Computed values

monoclinic Na14Cu7Ti5Sn2O28 [P2/m] | r2SCAN+U | formation energy from the elements: -2.02 eV/atom
orthorhombic LaPrFeN2 [Pnma] | r²SCAN | formation energy from the elements: -1.18 eV/atom